Computed values

Within r2SCAN, the Sn_{In}–V_{As} complex in CuAu-I ordered In0.5Ga0.5As (space group P-4m2) (In and Ga in alternate (001) planes (the real alloy is mostly random), charge 0, atom: As with 2 Ga at 2.49 to 2.50 Å, 1 In at 2.65 Å and 1 Sn at 2.73 Å, 2.7 Å from the defect) is found to have a net Bader charge on As in the ground state of -0.68 e and a change in As Bader charge relative to the perfect crystal of 0.01 e.